Simulation summary

Within GLLB-SC, InGaAl2O6 in Cm is found to have an effective mass of electrons of 0.36 m_0.
Within WC, Ti2PbSrO6 in I-42m (remark: doubtful) is found to have an effective mass of electrons of 0.62 m_0.